DFT results

r²SCAN gives PdSiP2 (Ima2) a mass per unit volume of 4.420 g/cm3, a mean NN distance of 2.248 Å, a length of lattice vector a of 7.404 Å, a b-axis length of 7.869 Å, a unit cell dimension c of 10.13 Å and a mean Pd-site bond distance (CN = 4) of 2.322 Å.
r²SCAN predicts that Sr<sub>2</sub>Ru<sub>2</sub>CP<sub>2</sub> (C2/m, #12) has a mass per unit volume of 5.633 g/cm3, a mean NN distance of 2.275 Å, a length of lattice vector a of 11.24 Å, a b-axis length of 3.988 Å, a unit cell dimension c of 7.148 Å and an angle between the a and c axes of the conventional cell of 123.8 deg.
r²SCAN predicts that Mg<sub>3</sub>La<sub>4</sub>Sn (R-3m, #166) has a mass per unit volume of 4.971 g/cm3, a mean NN distance of 3.383 Å, a length of lattice vector a of 5.604 Å, a unit cell dimension c of 27.53 Å and a mean radius of the first coordination shell around the lanthanum site of 3.574 Å.
r²SCAN gives In<sub>3</sub>GaAs<sub>3</sub>P (P4/mmm, #123) a mass per unit volume of 6.466 g/cm3, a mean NN distance of 2.718 Å, a length of lattice vector a of 3.937 Å, a unit cell dimension c of 11.10 Å and a mean P-site bond distance (CN = 6) of 2.768 Å.
GGA-PBEsol predicts that Ti6Mo7 (R-3m) has a mass per unit volume of 7.485 g/cm3, a mean NN distance of 2.637 Å, a length of lattice vector a of 5.149 Å, a unit cell dimension c of 27.80 Å and a mean radius of the first coordination shell around the molybdenum site of 2.787 Å.
r²SCAN predicts that Mg2RuFeO6 (R3) (R3 order with 77% unlike pairs) (remark: doubtful) has a mass per unit volume of 4.900 g/cm3, a mean NN distance of 1.962 Å, a length of lattice vector a of 5.085 Å and a unit cell dimension c of 27.38 Å.
r²SCAN predicts that double perovskite Sr<sub>2</sub>AlTaO<sub>6</sub> (-1% uniaxial strain along [110]) has a mass per unit volume of 6.757 g/cm3, a mean NN distance of 2.079 Å, a minimum first-shell coordination distance d<sub>min</sub> of Sr of 2.728 Å, a longest Sr bond length in the first coordination shell of 2.760 Å and an average strain perpendicular to the loading direction of 0.237 %.
HSE gives GaAl<sub>4</sub>Sb<sub>2</sub>As<sub>3</sub> (I-4m2, #119) a mass per unit volume of 4.250 g/cm3, a mean NN distance of 2.527 Å, a length of lattice vector a of 4.156 Å, a unit cell dimension c of 29.22 Å and a mean Sb-site bond distance (CN = 4) of 2.619 Å.
r²SCAN gives CdZnGeO<sub>4</sub> (P2/m, #10) a mass per unit volume of 6.948 g/cm3, a mean NN distance of 1.970 Å, a length of lattice vector a of 5.265 Å, a b-axis length of 2.947 Å, a unit cell dimension c of 9.689 Å and an angle between the a and c axes of the conventional cell of 91.58 deg.
r²SCAN predicts that Ga<sub>6</sub>N<sub>3</sub>P<sub>2</sub>As (Pmm2, #25) has a mass per unit volume of 5.251 g/cm3, a mean NN distance of 2.131 Å, a length of lattice vector a of 3.573 Å, a b-axis length of 3.575 Å, a unit cell dimension c of 14.78 Å and a mean radius of the first coordination shell around the gallium site of 2.360 Å.
GGA-PBEsol predicts that Pd3Sn (Fm-3m) has a mass per unit volume of 11.54 g/cm3, a mean NN distance of 2.736 Å, a length of lattice vector a of 6.318 Å and a mean Pd-site bond distance (CN = 8) of 2.736 Å.
GGA-PBEsol gives Fe<sub>3</sub>Zn (R-3m, #166) a mass per unit volume of 8.881 g/cm3, a mean NN distance of 2.426 Å, a length of lattice vector a of 2.479 Å, a unit cell dimension c of 24.55 Å and a mean Fe-site bond distance (CN = 12) of 2.473 Å.
r²SCAN gives Ag<sub>2</sub>CuSbTe<sub>4</sub> (I-4, #82) a mass per unit volume of 6.044 g/cm3, a mean NN distance of 2.644 Å, a length of lattice vector a of 6.382 Å, a unit cell dimension c of 12.29 Å and a mean Sb-site bond distance (CN = 4) of 2.811 Å.
rVV10 gives C6H4ClBi3 (P-1) a mass per unit volume of 5.115 g/cm3, a mean NN distance of 1.441 Å, a length of lattice vector a of 7.274 Å, a b-axis length of 8.272 Å, a unit cell dimension c of 8.494 Å and a mean radius of the first coordination shell around the bismuth site of 2.350 Å.
HSE predicts that Sr<sub>4</sub>CdS<sub>5</sub> (I4/m, #87) has a mass per unit volume of 3.963 g/cm3, a mean NN distance of 2.877 Å, a length of lattice vector a of 9.352 Å, a unit cell dimension c of 5.972 Å and a mean Cd-site bond distance (CN = 6) of 2.881 Å.
GGA-PBEsol predicts that NiCo3Ge3Si (R3) has a mass per unit volume of 8.545 g/cm3, a mean NN distance of 2.351 Å, a length of lattice vector a of 6.427 Å, a unit cell dimension c of 7.847 Å and a mean Ni-site bond distance (CN = 13) of 2.599 Å.
GGA-PBEsol predicts that Co2CuAl (P4/mmm) has a mass per unit volume of 7.756 g/cm3, a mean NN distance of 2.499 Å, a length of lattice vector a of 3.572 Å, a unit cell dimension c of 3.496 Å and a mean Co-site bond distance (CN = 12) of 2.508 Å.
r²SCAN gives BaCa<sub>3</sub>Au<sub>6</sub>Cu<sub>2</sub> (R3m, #160) a mass per unit volume of 10.27 g/cm3, a mean NN distance of 2.834 Å, a length of lattice vector a of 5.839 Å, a unit cell dimension c of 25.74 Å and a mean Au-site bond distance (CN = 12) of 3.068 Å.
r²SCAN predicts that Y4Pd2ZnGa (R-3m) has a mass per unit volume of 6.600 g/cm3, a mean NN distance of 3.050 Å, a length of lattice vector a of 4.996 Å, a unit cell dimension c of 24.57 Å and a mean Pd-site bond distance (CN = 14) of 3.266 Å.
GGA-PBEsol gives Mn<sub>8</sub>CoNi<sub>3</sub>Al<sub>4</sub> (P-43m, #215) (+0.8% uniaxial strain along [110]) (remark: doubtful) a mass per unit volume of 7.057 g/cm3, a mean NN distance of 2.455 Å, a minimum first-shell coordination distance d<sub>min</sub> of Co of 2.445 Å, a longest Co bond length in the first coordination shell of 2.466 Å and an average strain perpendicular to the loading direction of -0.285 %.
r²SCAN predicts that PdAuAg2Si6 (P2) has a mass per unit volume of 6.759 g/cm3, a mean NN distance of 2.467 Å, a length of lattice vector a of 5.474 Å, a b-axis length of 5.701 Å, a unit cell dimension c of 6.031 Å and an angle between the a and c axes of the conventional cell of 116.2 deg.
GGA-PBEsol predicts that Fe<sub>5</sub>Co<sub>6</sub>Ga (Cmmm, #65) has a mass per unit volume of 8.774 g/cm3, a mean NN distance of 2.413 Å, a length of lattice vector a of 3.973 Å, a b-axis length of 11.94 Å, a unit cell dimension c of 5.606 Å and a mean Fe-site bond distance (CN = 8) of 2.428 Å.
r²SCAN gives Co<sub>2</sub>SiGe (P2<sub>1</sub>, #4) a mass per unit volume of 8.064 g/cm3, a mean NN distance of 2.319 Å, a length of lattice vector a of 4.477 Å, a b-axis length of 4.478 Å, a unit cell dimension c of 4.490 Å and an angle between the a and c axes of the conventional cell of 90.57 deg.
r²SCAN predicts that W has a mass per unit volume of 19.18 g/cm3, a mean NN distance of 2.744 Å, a length of lattice vector a of 3.169 Å and a mean W-site bond distance (CN = 8) of 2.744 Å. Measurements on it find a density of 19.3 g/cm³ (bcc, wire) and a = 3.165 Å (cubic, 293 K, asymmetric X-ray film method).
r²SCAN predicts that Ni4B (R-3m) has a mass per unit volume of 8.124 g/cm3, a mean NN distance of 2.044 Å, a length of lattice vector a of 4.989 Å, a unit cell dimension c of 13.97 Å and a mean radius of the first coordination shell around the nickel site of 2.303 Å.
r²SCAN gives Ag3BiSe4 (Pc) a mass per unit volume of 6.259 g/cm3, a mean NN distance of 2.590 Å, a length of lattice vector a of 7.462 Å, a b-axis length of 8.735 Å, a unit cell dimension c of 7.380 Å and an angle between the a and c axes of the conventional cell of 110.6 deg.
r²SCAN gives BaGeSi (P2<sub>1</sub>3, #198) a mass per unit volume of 4.949 g/cm3, a mean NN distance of 2.800 Å, a length of lattice vector a of 6.836 Å and a mean Ge-site bond distance (CN = 3) of 2.500 Å.
r²SCAN gives BaBiSeS (R3m, #160) a mass per unit volume of 6.247 g/cm3, a mean NN distance of 3.068 Å, a length of lattice vector a of 4.730 Å and a mean Ba-site bond distance (CN = 6) of 3.267 Å.
r²SCAN gives In<sub>2</sub>GaSb<sub>3</sub> (C2/m, #12) (Immm order) a mass per unit volume of 6.888 g/cm3 and a mean NN distance of 2.943 Å.
r²SCAN predicts that AgIrRh<sub>4</sub>Ni<sub>2</sub>Al<sub>8</sub> (Imm2, #44) has a mass per unit volume of 8.167 g/cm3, a mean NN distance of 2.548 Å, a length of lattice vector a of 5.845 Å, a b-axis length of 8.511 Å, a unit cell dimension c of 8.542 Å and a mean Ag-site bond distance (CN = 8) of 2.627 Å.
GGA-PBEsol gives EuZnBi (P6<sub>3</sub>/mmc, #194) a mass per unit volume of 9.262 g/cm3, a mean NN distance of 3.030 Å, a length of lattice vector a of 4.948 Å, a unit cell dimension c of 7.210 Å and a mean Zn-site bond distance (CN = 3) of 2.857 Å.
r²SCAN gives cubic PbVO<sub>3</sub> a mass per unit volume of 8.715 g/cm3, a mean NN distance of 2.100 Å, a length of lattice vector a of 3.878 Å and a mean Pb-site bond distance (CN = 12) of 2.742 Å.